MnSnWO6 [P-31c] by r2SCAN+U → W 5d PDOS per atom integrated over occupied states 2.9, normalized first moment of the occupied W 5d projected density of states about the VBM -5.05 eV, O 2p PDOS per atom integrated over occupied states 5.0, normalized first moment of the occupied O 2p projected density of states about the VBM -3.29 eV
Sm2Te4O11 [C2/c] by r²SCAN → O 2p PDOS per atom integrated over occupied states 5.0, normalized first moment of the occupied O 2p projected density of states about the VBM -2.53 eV
InCrSe3 [P21/m] by r2SCAN+rVV10 → In 5s PDOS per atom integrated over occupied states 1.0, normalized first moment of the occupied In 5s projected density of states about the VBM -5.98 eV, In 5p PDOS per atom integrated over occupied states 1.5, Cr 3d PDOS per atom integrated over occupied states 4.7, normalized first moment of the occupied Cr 3d projected density of states about the VBM -2.18 eV, Se 4p PDOS per atom integrated over occupied states 4.5
Ca2In9Ga [P4/mmm] by r²SCAN → In 5s PDOS per atom integrated over occupied states 1.3, occupied In 5s band centre relative to E_F -4.92 eV, In 5p PDOS per atom integrated over occupied states 2.0, occupied In 5p band centre relative to E_F -3.06 eV, Ga 4s PDOS per atom integrated over occupied states 1.5, occupied Ga 4s band centre relative to E_F -4.72 eV
BaIrF6 [R-3] by r²SCAN → Ba 5p PDOS per atom integrated over occupied states 6.0, normalized first moment of the occupied Ba 5p projected density of states about the VBM -11.47 eV, Ir 5d PDOS per atom integrated over occupied states 6.4, normalized first moment of the occupied Ir 5d projected density of states about the VBM -3.31 eV, F 2p PDOS per atom integrated over occupied states 5.6, normalized first moment of the occupied F 2p projected density of states about the VBM -4.56 eV
Hg4CdAs2I4 [P21] by r2SCAN+rVV10 → Hg 5d PDOS per atom integrated over occupied states 9.9, normalized first moment of the occupied Hg 5d projected density of states about the VBM -6.21 eV, Cd 4d PDOS per atom integrated over occupied states 10, normalized first moment of the occupied Cd 4d projected density of states about the VBM -7.71 eV, As 4s PDOS per atom integrated over occupied states 1.8, normalized first moment of the occupied As 4s projected density of states about the VBM -10.66 eV
NiRhF6 [R-3] by r2SCAN+U → Ni 3d PDOS per atom integrated over occupied states 8.1, normalized first moment of the occupied Ni 3d projected density of states about the VBM -2.49 eV, Rh 4d PDOS per atom integrated over occupied states 6.6, normalized first moment of the occupied Rh 4d projected density of states about the VBM -3.14 eV, F 2p PDOS per atom integrated over occupied states 5.6, normalized first moment of the occupied F 2p projected density of states about the VBM -3.87 eV
Zr2TiRh2In3 [Amm2] by r²SCAN → Zr 4d PDOS per atom integrated over occupied states 3.0, occupied Zr 4d band centre relative to E_F -2.45 eV, Ti 3d PDOS per atom integrated over occupied states 2.8, occupied Ti 3d band centre relative to E_F -1.93 eV, Rh 4d PDOS per atom integrated over occupied states 8.3, occupied Rh 4d band centre relative to E_F -3.05 eV
Ca2RhGa2 [C2/m] by r²SCAN → Rh 4d PDOS per atom integrated over occupied states 8.6, occupied Rh 4d band centre relative to E_F -2.34 eV, Ga 4s PDOS per atom integrated over occupied states 1.4, occupied Ga 4s band centre relative to E_F -6.28 eV, Ga 4p PDOS per atom integrated over occupied states 2.6, occupied Ga 4p band centre relative to E_F -2.05 eV
Ti3TaFe [C2/m] by r²SCAN → Ti 3d PDOS per atom integrated over occupied states 2.9, occupied Ti 3d band centre relative to E_F -1.62 eV, Ta 5d PDOS per atom integrated over occupied states 4.2, occupied Ta 5d band centre relative to E_F -1.79 eV, Fe 3d PDOS per atom integrated over occupied states 6.9, occupied Fe 3d band centre relative to E_F -1.91 eV
Ba3Rh2Ga9 [Immm] by r²SCAN → Ba 5p PDOS per atom integrated over occupied states 5.9, occupied Ba 5p band centre relative to E_F -13.70 eV, Rh 4d PDOS per atom integrated over occupied states 8.5, occupied Rh 4d band centre relative to E_F -2.27 eV, Ga 4s PDOS per atom integrated over occupied states 1.2, occupied Ga 4s band centre relative to E_F -6.20 eV
HfPdAg [P4/nmm] by r²SCAN → Hf 5d PDOS per atom integrated over occupied states 2.9, occupied Hf 5d band centre relative to E_F -2.74 eV, Pd 4d PDOS per atom integrated over occupied states 9.2, occupied Pd 4d band centre relative to E_F -3.71 eV, Ag 4d PDOS per atom integrated over occupied states 9.7, occupied Ag 4d band centre relative to E_F -5.53 eV
Ce2PdGa10 [I4/mmm] by r²SCAN → Ga 4s PDOS per atom integrated over occupied states 1.0, occupied Ga 4s band centre relative to E_F -6.97 eV, Ga 4p PDOS per atom integrated over occupied states 2.1, occupied Ga 4p band centre relative to E_F -3.75 eV
CaMnIn4O8 [R3m] by r2SCAN+U → Mn 3d PDOS per atom integrated over occupied states 5.2, occupied Mn 3d band centre relative to E_F -2.49 eV, In 5s PDOS per atom integrated over occupied states 0.6, occupied In 5s band centre relative to E_F -6.20 eV, In 5p PDOS per atom integrated over occupied states 0.7, occupied In 5p band centre relative to E_F -4.49 eV
ScCrRh4Al2 [P4/mmm] by r²SCAN → Al 3p PDOS per atom integrated over occupied states 2.2, occupied Al 3p band centre relative to E_F -3.71 eV
Hf6Ni16Ge7 [Fm-3m] by r²SCAN → Ge 4p PDOS per atom integrated over occupied states 3.3, occupied Ge 4p band centre relative to E_F -4.52 eV